orthorhombic Mg2TaN3 (Cmc2_1, No. 36) / HSE06 hybrid DFT / calculated smallest direct band-gap energy E_g,dir: 4.33 eV / calculated fundamental gap including spin–orbit effects: 4.14 eV
tetragonal ZnGeTeO6 (P4_2nm, No. 102) / HSE06 hybrid DFT / calculated smallest direct band-gap energy E_g,dir: 2.65 eV / calculated fundamental gap including spin–orbit effects: 2.65 eV